Computed values

Compound & Space group & Functional & Average volume per atom [A^3/atom] \\
\hline
rhombohedral BiScSrBaO$_{6}$ & R3 & SOGGA & 14.1 \\
orthorhombic SnCaBa & Pnma & PET-OMat-S (machine-learned potential) & 38.5 \\
orthorhombic PtSrH$_{4}$ & Immm & vdW-DF3-opt1 & 11.8 \\
monoclinic Ti$_{2}$HfTe$_{5}$Se & Cc & rev-vdW-DF2 & 26.9 \\